Simulation summary

DD-RSH-CAM run on bixbyite In2O3 (Ia-3), interstitial Cl (remark: a lower state may be missing; a further charge may be stable; this method missed its lab check) finished: highest stable defect charge state = 3 e, minimum stable charge state = -1 e
r2SCAN+rVV10//rev-vdW-DF2 run on TiCl2* + H* → TiCl* + HCl* on γ-TiAl(110) (Al termination) (remark: the same calculation in rev-vdW-DF2 missed its lab check; the energy of spin polarization is rev-vdW-DF2's; the slab's lower magnetic state isn't used) finished: activation energy Ea (reference: reactants adsorbed separately) = 2.65 eV
LC-ωPBE-D3(BJ)/SMD//B3LYP-D4 run on the aqueous cleavage of the Si-Si bond of Si(SiH3)3-SiH3 (a cluster model of silicon) by HF, 3 further explicit waters, etchant at 1 mol/L, associative path (remark: this method missed its lab check; the change with temperature is unreliable) finished: log10(k_Eyring/s⁻¹) per bond at 80 °C with 1 mol/L etchant = -11.7
HSE06 on r2SCAN+rVV10 geometries run on polar orthorhombic (Pca21) Hf0.5Zr0.5O2 with Gd on 6.25% of the cation sites and compensating vacancies on 1.56% of the O sites, clamped to the polar phase's (111) plane at +3% biaxial strain, in its own lowest orientation, one quasi-random Hf15Zr15Gd2O63 cell (remark: not checked against measurements) finished: total energy relative to the ferroelectric orthorhombic (Pca2_1) film = 0.0 meV per formula unit
RPBE//r2SCAN+rVV10 run on 4H-SiC(000-1) with all other surface sites terminated by H, reaction H(g) + SiH2Cl* → SiH2* + HCl(g) (abstraction by a radical) at a surface C atom, a neighbouring C bears H, 0.98 nm² cell (remark: not checked against measurements) finished: energy of adsorption of the unreacted species (exothermic taken as negative) = 0.07 eV, reaction energy with reactants and products at infinite separation = -0.16 eV, reaction energy ΔEr before product desorption, referenced to the separated reactants = -0.11 eV, volatile by-product desorption energy = -0.04 eV
DFT (r2SCAN) run on V_O in amorphous In-Ga-O (In:Ga = 1:2 at. ratio), mean over sites, Fermi level at the conduction band minimum, against ½O2 (remark: a learned potential made the glass; not checked against measurements) finished: E_form, charge state +2 = 3.57 eV
hybrid DFT (HSE06) run on CuAu-ordered Ga0.5Al0.5As (No. 115), Ge-for-Ga substitution, an ordered alloy, with the pure elements as reservoirs (remark: not checked against measurements) finished: midgap formation energy = 1.15 eV, stable charge state q at midgap EF = 1 e, formation energy at the VBM for charge state +1 = 0.22 eV
r2SCAN+rVV10 run on GaAs(001)-β2(2×4), clean, reaction Ga(C2H5)3(g) → Ga(C2H5)2* + C2H5* (dissociative adsorption; Ga(C2H5)2 goes to the As atom and C2H5 to the Ga atom) at a threefold atom at the trench's edge and the dimer atom that it bears (bare Ga and bare As), 2.55 nm² cell (remark: this method missed its lab check on barriers; no saddle was found; the barrier from the intact adsorbed state is unknown) finished: activation energy relative to the initial point of the path = 0.00 eV
r2SCAN on r2SCAN+rVV10 geometries run on free-standing (001) slab of polar orthorhombic (Pca21) ZrO2 with 6 cation layers, polar axis c, with 4 H2O taken up on each face per 27 Å² cell, faces named by its polarization as cut (remark: not checked against measurements) finished: parent-crystal ΔE vs. bulk monoclinic (P21/c) = 50.0 meV per cation
HSE06-D3(BJ)//r2SCAN+rVV10 run on clean Si(001)-2×1, with its top layer of Ge, reaction PH3(g) → PH2* + H* (dissociative adsorption) at the two atoms of one dimer (bare Ge and bare Ge), 2.36 nm² cell (remark: r2SCAN+rVV10 missed its lab check on barriers) finished: Ea from the adsorbed state = 1.02 eV, energy of the transition state above the separated reactants = -0.17 eV, reverse activation barrier Ea(rev) = 1.50 eV
B2GP-PLYP-D3(BJ)//ωB97X-D3(BJ) run on gaseous Mg(allyl)⁺, singlet, cation of: (allyl)magnesium finished: Eel(S = 1) − Eel(S = 0) = 0.40 eV
B2GP-PLYP-D3(BJ)//ωB97X-D3(BJ) run on gas-phase dissociative electron attachment e⁻ + RhMe(CO) → RhMe⁻ + CO (remark: not checked against measurements; spin-contaminated) finished: 0 K thermochemical threshold energy = 1.69 eV
PBEsol on r2SCAN+rVV10 geometries run on the 180° domain wall on (10-10) in wurtzite Al0.667Mg0.167Zr0.167N, the zigzag inversion boundary IDB*, one random arrangement of 216 sites (remark: not checked against measurements) finished: σDW = 161 mJ/m², average barrier to domain-wall displacement by one step with the wall constrained to stay planar = 278 mJ/m²
ωB97M-V//ωB97X-D3(BJ) run on gas-phase dissociation SiH(OEt)2⁻ → SiH(OEt)⁻ + OEt (remark: not checked against measurements; a structure keeps a stray imaginary mode) finished: energy change on dissociation at 0 K = 4.26 eV
scalar-relativistic r2SCAN run on an isolated pair of neutral V and Ir atoms, lowest electronic state found finished: gap from the lowest to the next electron configuration found with the atoms 0.3 Å apart = 0.27 eV, gap from the lowest to the next electron configuration found with the atoms 0.35 Å apart = 0.09 eV, gap from the lowest to the next electron configuration found with the atoms 0.45 Å apart = 0.12 eV, gap from the lowest to the next electron configuration found with the atoms 0.5 Å apart = 0.53 eV, gap from the lowest to the next electron configuration found with the atoms 0.6 Å apart = 0.67 eV, gap from the lowest to the next electron configuration found with the atoms 0.7 Å apart = 0.78 eV
scalar-relativistic LDA run on pair of neutral Ca and Sc atoms in vacuum, lowest electronic state found, relative to the separate atoms (remark: not checked against measurements) finished: potential energy of interaction with the atoms 0.5 Å apart = 886.1 eV, potential energy of interaction with the atoms 0.6 Å apart = 530.4 eV, potential energy of interaction with the atoms 0.7 Å apart = 322.7 eV, potential energy of interaction with the atoms 0.8 Å apart = 193.7 eV, potential energy of interaction with the atoms 0.9 Å apart = 121.5 eV, potential energy of interaction with the atoms 1 Å apart = 81.46 eV
ωB97X-D3(BJ) run on the gas-phase silylation WBr5 + SiH4 → W(SiH3)Br4 + HBr finished: length of the reacting W–Br bond in the first reactant = 2.39 Å, Mayer bond index for the W-Br bond that reacts in the first reactant = 1.20, atomic charge of W in the first reactant from Hirshfeld population analysis = 0.39 e, R_H–Si (reacting bond in reactant 2) = 1.48 Å, Mayer bond order of the reacting H-Si bond in the second reactant = 0.96
HSE06 (partly with r2SCAN force constants) + T-matrix and Boltzmann transport run on wurtzite AlN, Ge-for-Al substitution, charge +1, no free-carrier scattering, averaged over directions (remark: the same calculation in r2SCAN missed its lab check on dopants that give free carriers; the defect's scattering is probably a little low) finished: phonon thermal conductivity at 300 K and a defect density of 1 × 10¹⁷ cm⁻³ = 340 W/m-K, phononic thermal conductivity at 300 K with 1 × 10¹⁸ defects per cubic centimeter = 336 W/m-K, 300 K lattice thermal conductivity at a defect density of 1E19 cm-3 = 303 W/m-K, phonon thermal conductivity at 300 K and a defect density of 1 × 10²⁰ cm⁻³ = 190 W/m-K, phonon heat conductivity for 1 × 10²¹ defects per cubic centimeter at 300 K = 71.3 W/m-K
RPBE//rev-vdW-DF2 run on reaction C2H6* → C2H5* + H* on Si-terminated ZrSi2(021) (axes c < a < b) (remark: the barrier may be too low, as DFT didn't follow the whole path; the reactant is unbound in this method, so this means little) finished: forward activation barrier from the adsorbed reactant = 1.54 eV
HSE06 on r2SCAN+rVV10 geometries run on HfO2:La,Nb (12.5 and 12.5 cat%, respectively) in the monoclinic P21/c phase, stress-free, one quasi-random Hf24La4Nb4O64 cell (remark: not checked against measurements) finished: computed bandgap (counting any defect levels) = 4.27 eV
optB88-vdW//rev-vdW-DF2 run on the reaction Al(C2H5)3* → Al(C2H5)2* + C2H5* on Al/Ni-terminated NiAl(110) precovered with 5.3 C2H5 per nm², 0.94 nm² cell (remark: the same calculation in rev-vdW-DF2 missed its lab check on clean surfaces' barriers; counts from the reactant's rearranged layer; the top may be too high, as its layer is in a higher form than the reactant's; it binds differently on the clean surface) finished: transition-state energy relative to that on the clean surface, both referenced to the gas phase = 2.09 eV
scalar-relativistic LDA run on an isolated pair of neutral As and W atoms, lowest electronic state found, classical scattering by the repulsive part of the potential, by centre-of-mass energy (remark: not checked against measurements) finished: transport cross section at 100 eV = 4.63 Å², transport cross section at 300 eV = 2.98 Å², transport cross section at 1000 eV = 1.69 Å², transport cross section at 3000 eV = 0.951 Å²
a collision-limit estimate on ωB97M(2)//PBE0-D3(BJ) run on gas-phase reaction TeI2 → TeI + I (remark: not checked against measurements; spin-orbit coupling is treated only roughly) finished: log10(k∞,max/s⁻¹) at 200 °C = -0.8, log10(k∞,max/s⁻¹) at 300 °C = 2.0, log10(k∞,max/s⁻¹) at 400 °C = 4.0
DFT-LDA run on rock-salt Al0.67Sc0.33N doped with 4.17 at.% La (cation basis), stress-free, one quasi-random Al30Sc16La2N48 cell (remark: not checked against measurements) finished: a = 4.247 Å
TASK run on O vacancy near the interface of HfO2 on SiO2 on Si(001), 2.6 Å into the amorphous SiO2 from interface 3, the second interface of SiO2 with HfO2, at a site bonded to 1 Hf + 1 Si (remark: one site in one model; a metastable level in HSE06; the same calculation in HSE06 missed its lab check) finished: (+2/+1) charge transition level above the Si VBM = 0.02 eV, (+1/0) charge transition level above the Si VBM = 0.17 eV
ωB97M-V/SMD//B3LYP-D4 with no outer waters and a literature proton hydration energy run on aqueous half-reaction [CeF3(H2O)5]⁺ + e⁻ ⇌ [CeF3(H2O)3] + 2 H2O (remark: this method missed its lab check; the method's mean absolute error on like measurements is 0.49 V) finished: E° vs SHE = 1.13 V
DFT (r2SCAN) run on the CsCl-type NiAl(110) / 15 atomic planes of Ta-terminated rock-salt TaN(111) / CsCl-type NiAl(110) junction, listed from the bottom up, matched at 8:11:8 surface cells, strained by up to 2.4%, each crystal's close-packed rows turned from the last one's by 8° then 8° (remark: an idealized interface; a layer is distorted or partly rebuilt; a lower structure may exist) finished: net Q_Bader/A of the bottom NiAl = -1.5 e/nm², TaN net Bader charge per unit interface area = 3.1 e/nm², upper-NiAl net Bader charge per unit area = -1.5 e/nm²
r2SCAN+rVV10 run on SiI4 adsorbate on non-crystalline HfO2 with an areal density of 6.7 OH groups per nm², coverage 0.84 per nm², intact (remark: one small patch, and a learned potential made the glass; at best metastable, as a reacted form is lower in r2SCAN+rVV10) finished: net charge of the adsorbed species by Bader partitioning = 0.19 e, ΔE_vac on adsorption = 1.55 eV
r2SCAN+rVV10 run on rearranged form of amorphous Si3N4 with F and NH, after replacing 0.9 N per nm² by 3 F each, reaction N(surface) + 3/2 F2(g) → 3 F(surface) + 1/2 N2(g), 1.16 nm² cell (remark: not checked against measurements; its edge-sharing tetrahedra may be unusually reactive; one patch of a glass that a learned potential made) finished: mean reaction energy between zero coverage and this coverage = -12.23 eV
r2SCAN-D4//PBE0-D3(BJ) run on gas-phase reaction Mo(CO)5(PH3) → Mo(CO)4(PH3) + CO (remark: this method missed its lab check) finished: enthalpy of bond dissociation at 298 K = 173.5 kJ/mol
LAK on r2SCAN geometries run on amorphous In-Ga-Zn oxide (In:Ga:Zn = 2:2:1), O atom (bonded to 1 In, 1 Ga and 1 Zn; 3.54 Å from the defect) at interstitial H (charge +1; as a hydroxyl; nearest metals Ga at 2.4 Å, Ga at 2.4 Å, In at 2.9 Å, In at 3.1 Å and Ga at 3.1 Å) (remark: such values missed their lab check; a learned potential made the glass) finished: ¹⁷O quadrupolar coupling constant C_Q = 5.18 MHz
rev-vdW-DF2 run on cleavage of fluorine from surface-bound Al(CH3)F2, with Al(CH3)F and F both staying adsorbed, on Al3Ti(110) terminated by aluminum (remark: this method missed its lab check) finished: forward activation barrier from the adsorbed reactant = 0.59 eV, transition-state energy relative to the gas-phase reactant = -1.26 eV